RPBE on r²SCAN geometries run on Os in P63/mmc, #194, (0001) I2 intrinsic stacking fault (remark: not checked against measurements) finished: planar fault energy = 720 mJ/m²
HSE06 on r²SCAN geometries run on AlSb in F-43m, #216, intrinsic stacking fault (ISF) on (111), at a hole carrier density n_h of 2×10^20 cm^-3 (remark: not checked against measurements) finished: planar fault energy = 26.1 mJ/m²
HSE06 on r²SCAN geometries run on GaP in F-43m, #216, (111) nanotwin three interplanar spacings thick, both boundaries taken together (remark: not checked against measurements) finished: planar fault energy = 35.1 mJ/m²
LDA on r²SCAN geometries run on CSi in P63mc, #186, (3,2) stacking fault on (0001), 4H polytype, Zhdanov notation read towards the Si face (remark: not checked against measurements) finished: planar fault energy = 2.3 mJ/m²
HSE06 on r²SCAN geometries run on the intrinsic stacking fault on (111) in a random zinc-blende Al0.5In0.5As alloy, without segregation (remark: the same calculation in r2SCAN missed its lab check) finished: planar fault energy = 22.2 mJ/m²
PBEsol on r²SCAN geometries run on InSb in F-43m, #216, antiphase boundary with (110) as its boundary plane, after in-plane rigid-body translation from the ideal configuration (remark: not checked against measurements) finished: planar fault energy = 188 mJ/m²
PBEsol on r²SCAN geometries run on GaN in P63mc, #186, I_1 stacking fault on (0001), at a hole carrier density n_h of 10×10^20 cm^-3 (remark: not checked against measurements) finished: planar fault energy = 20.7 mJ/m²
r²SCAN run on AsIn in F-43m, #216, antiphase boundary with (110) as its boundary plane, hole-doped to 10×10²⁰ free carriers/cm³, after lateral sliding from ideal registry (remark: not checked against measurements) finished: planar fault energy = 344 mJ/m²
PBEsol on r²SCAN geometries run on (111)-plane intrinsic stacking fault in a random In0.75Al0.25P solid solution with the zinc blende structure, segregation not included (remark: the same calculation in r2SCAN missed its lab check) finished: planar fault energy = 15.7 mJ/m²
r²SCAN run on InN in P63mc, I1 stacking fault on (0001), under 2% compressive biaxial strain in the plane (remark: not checked against measurements) finished: planar fault energy = 32.4 mJ/m²
PBEsol on r²SCAN geometries run on (111) ISF in fcc Cu0.917Au0.083 solid solution with random site occupancy, segregation not included (remark: the same calculation in r2SCAN missed its lab check) finished: planar fault energy = 47.6 mJ/m²
HSE06 on r²SCAN geometries run on AlN in P63mc, #186, IDB* configuration of the (10-10) inversion domain boundary, electron concentration 10×10²⁰ cm⁻³ (remark: not checked against measurements; the cell has little or no gap) finished: planar fault energy = 235 mJ/m²
RPBE on r²SCAN geometries run on deformation-type intrinsic stacking fault (I2) on (0001) in a random hcp Ru0.917Pt0.083 alloy, segregation not included (remark: the same calculation in r2SCAN missed its lab check) finished: planar fault energy = 447 mJ/m²
PBEsol on r²SCAN geometries run on BN in F-43m, #216, antiphase boundary with (110) as its boundary plane, after in-plane rigid-body translation from the ideal configuration (remark: not checked against measurements) finished: planar fault energy = 5817 mJ/m²
LDA on r²SCAN geometries run on AuCu3 in Pm-3m, #221, (111) superlattice intrinsic stacking fault, R = 1/3[-1-12], strain along the fault normal ε = −3%, incl. work against the constant normal stress (remark: the same calculation in r2SCAN missed its lab check) finished: planar fault energy = 90.9 mJ/m²
PBEsol on r²SCAN geometries run on AlTi in P4/mmm, #123, (111) coherent twin boundary, 2% biaxial compressive strain in the plane (remark: not checked against measurements) finished: planar fault energy = 82.3 mJ/m²
PBEsol on r²SCAN geometries run on Ti in P63/mmc, #194, (0001) I2 intrinsic stacking fault (remark: not checked against measurements) finished: planar fault energy = 324 mJ/m²
PBEsol on r²SCAN geometries run on MoSi2 in I4/mmm, #139, (110) stacking fault, fault vector 1/4[1-11], 2% in-plane biaxial compressive strain (remark: the same calculation in r2SCAN missed its lab check) finished: planar fault energy = 367 mJ/m²
PBEsol on r²SCAN geometries run on AsB in F-43m, #216, (111) extrinsic stacking fault (remark: not checked against measurements) finished: planar fault energy = 5.8 mJ/m²
LDA on r²SCAN geometries run on CdS in P63mc, #186, IDB* configuration of the (10-10) inversion domain boundary, 3% compressive strain normal to the plane, including the work done against the constant normal stress (remark: not checked against measurements) finished: planar fault energy = 150 mJ/m²
r²SCAN run on Si in Fd-3m, #227, intrinsic stacking fault (ISF) on (111), at a hole carrier density n_h of 10×10^20 cm^-3 (remark: not checked against measurements) finished: planar fault energy = 44.0 mJ/m²
r²SCAN run on Zr in P63/mmc, #194, (0001) I2 intrinsic stacking fault, 3% out-of-plane tensile strain, with work against the resulting constant stress counted in the energy (remark: not checked against measurements) finished: planar fault energy = 264 mJ/m²
LDA on r²SCAN geometries run on CdSe in P63mc, #186, (0001) I2 intrinsic stacking fault finished: planar fault energy = -6.0 mJ/m²
r²SCAN run on intrinsic stacking fault on (111) in a random diamond-cubic Si0.167Ge0.833 alloy, segregation not included (remark: this method missed its lab check) finished: planar fault energy = 72.0 mJ/m²
PBEsol on r²SCAN geometries run on the I2 stacking fault on (0001) in a random wurtzite Ga0.917Sc0.083N alloy, without segregation (remark: the same calculation in r2SCAN missed its lab check) finished: planar fault energy = 80.1 mJ/m²
RPBE on r²SCAN geometries run on Ir in Fm-3m, #225, intrinsic stacking fault (ISF) on (111), 2% biaxial compressive strain in the plane (remark: not checked against measurements) finished: planar fault energy = 369 mJ/m²
HSE06 on r²SCAN geometries run on (111)-plane intrinsic stacking fault in a random Ga0.25Al0.75P solid solution with the zinc blende structure, segregation not included (remark: the same calculation in r2SCAN missed its lab check) finished: planar fault energy = 24.0 mJ/m²
PBEsol on r²SCAN geometries run on Pd in Fm-3m, coherent twin boundary on (111), under 3% tensile strain along the plane's normal, counting the work against that constant stress (remark: not checked against measurements) finished: planar fault energy = 64.1 mJ/m²
r²SCAN run on BP in F-43m, #216, antiphase boundary with (112) as its boundary plane, per-boundary average, two distinct boundaries (remark: not checked against measurements) finished: planar fault energy = 1032 mJ/m²
PBEsol on r²SCAN geometries run on SZn in F-43m, #216, antiphase boundary with (110) as its boundary plane, after in-plane rigid-body translation from the ideal structure, free electron concentration 10×10²⁰ cm⁻³ (remark: not checked against measurements) finished: planar fault energy = 951 mJ/m²
PBEsol on r²SCAN geometries run on BeO in P63mc, #186, (0001) I2 intrinsic stacking fault (remark: the same calculation in r2SCAN missed its lab check) finished: planar fault energy = 70.6 mJ/m²
LDA on r²SCAN geometries run on TeZn in F-43m, #216, antiphase boundary with (110) as its boundary plane, translated parallel to the fault from the ideal position, stretched 2% along both in-plane axes (remark: not checked against measurements) finished: planar fault energy = 1067 mJ/m²